MACE-MPA-0 (machine-learned potential) run on tungsten monosulfide (space group P-6m2) (remark: doubtful: it relaxed to a cell whose proportions differ from the given one's by over 8%) finished: cell volume per atom = 14.1 A^3/atom
DFT-r2SCAN run on KYPt₂Bi₂ (space group Pmm2) finished: electronic DOS in a window of about ±0.2 eV centered on the Fermi energy = 0.268 states/eV per atom
GW (G0W0 from PBE) run on SnHfO₄ (space group Cmmm) finished: calculated band-gap energy = 4.03 eV
DFT-PBEsol run on CdSiN2 (space group R3m) finished: unit-cell edge length a = 3.133 Å, c lattice constant = 17.13 Å, ρ_calc = 5.766 g/cm3, average nearest-neighbor distance = 1.833 Å
DFT-PBEsol run on hafnium diselenide, two-dimensional (2D) nanosheet, both in-plane lattice constants changed by +0.8% (remark: without LO-TO splitting) finished: ω_max(Γ) = 223 cm⁻¹
DFT-PBE run on AuCoSe₂ (space group R3m) finished: wavenumber of the lowest-lying optical phonon at the Brillouin zone centre (negative if imaginary) = 19.05 cm⁻¹
DFT-PBEsol run on InGaP2 (space group P3m1), +1.6% biaxial strain in the (0001) plane finished: cell volume per atom = 23.2 A^3/atom
GFN1-xTB (tight binding) run on In₂PAs (space group P-4m2), sheared by +2.25% between the [001] and [100] axes finished: wavenumber of the lowest-lying optical phonon at the Brillouin zone centre (negative if imaginary) = 33.36 cm⁻¹
vdW-DF2 run on K₂CdF₂Cl₂ (space group I4/mmm) finished: orientationally averaged effective hole mass (harmonic average) = 0.979 m₀
DFT (LDA) run on RhPt2Pd2Au3 (space group P2/m), -3% biaxial strain in the (001) plane (remark: doubtful) finished: magnetic moment = 0.00 μB per atom
RPBE run on Sn3Ge5 (space group Pm), +1% biaxial strain in the (001) plane finished: electronic DOS in a window of about ±0.2 eV centered on the Fermi energy = 0.142 states/eV per atom, strain energy E_s = 1.636 meV atom⁻¹, average in-plane normal stress (+ tensile, − compressive) = 0.878 GPa
MACE-MPA-0 (machine-learned potential) run on Mg2TiGeO6 (space group R3), +1% biaxial strain in the (0001) plane finished: cell volume per atom = 10.5 A^3/atom
DFT-PBEsol run on KLiMn2O4 (space group Pmm2) (remark: doubtful) finished: orientationally averaged effective hole mass (harmonic average) = 2.963 m₀
MACE-MPA-0 (machine-learned potential) run on Ba3PbS4 (space group Pm-3m) finished: VRH shear modulus G = 24.96 GPa, polycrystalline Young's modulus (Hill) = 62.76 GPa, elastic stiffness constant C11 = 91.96 GPa, elastic stiffness constant C12 = 18.69 GPa, elastic stiffness constant C44 = 19.22 GPa, VRH Poisson's ratio = 0.257
GW (G0W0 from PBE) run on sphalerite zinc telluride, +1% biaxial strain parallel to (111) finished: calculated direct band gap = 1.809 eV [lab value: unstrained ZnTe (F-43m): band gap 2.26 eV (298 K)]
DFT-HSE06 run on zinc blende cadmium telluride (space group F-43m) finished: calculated direct band gap = 1.460 eV [lab value: band gap 1.49 eV (zincblende, 298 K, direct)]
DFT-r2SCAN run on natrite (sodium carbonate), -1.5% biaxial strain parallel to (001) finished: wavenumber of the lowest-lying optical phonon at the Brillouin zone centre (negative if imaginary) = -58.61 cm⁻¹, average high-frequency dielectric constant = 2.281, direction-averaged n(0) = 1.510 [lab value: unstrained Na2CO3 (C2/m): refractive index 1.535 (powder)]
DFT-r2SCAN run on BST50 (space group Pmm2), under 3 GPa finished: unit-cell edge length a = 3.934 Å, length of lattice vector b = 7.864 Å, c lattice constant = 3.944 Å, ρ_calc = 5.671 g/cm3, average nearest-neighbor distance = 2.100 Å
DFT-PBE run on Ruddlesden-Popper Sr₃Mo₂O₇ (space group I4/mmm), (001) in-plane biaxial strain of +2%, no out-of-plane cell relaxation finished: average nearest-neighbor distance = 2.165 Å, min. Sr–1NN distance = 2.482 Å, longest Sr–neighbour distance in the first coordination sphere = 2.891 Å
DFT (LDA) run on CdMg2ZnS3Se (space group Cm), +1.2% biaxial strain in the (001) plane finished: orientationally averaged effective hole mass (harmonic average) = 0.414 m₀, strain energy E_s = 1.092 meV atom⁻¹, average in-plane normal stress (+ tensile, − compressive) = 0.695 GPa
PW91 run on SrZn₅ (space group P6/mmm), constrained to the CaZn₅ lattice finished: electronic DOS in a window of about ±0.2 eV centered on the Fermi energy = 0.348 states/eV per atom
DFT-r2SCAN run on H₂HgSnO₄ (space group Pmc2₁), +1% biaxial strain parallel to (001) finished: strain energy E_s = 0.881 meV atom⁻¹, average in-plane normal stress (+ tensile, − compressive) = 1.555 GPa
DFT-PBEsol run on GaAlNP (space group P3m1) finished: elastic stiffness constant C44 = 52.61 GPa
vdW-DF2 run on Mo₂SeTe₃ (space group P3m1), [0001] axis strained uniaxially by +2% finished: calculated direct band gap = 0.653 eV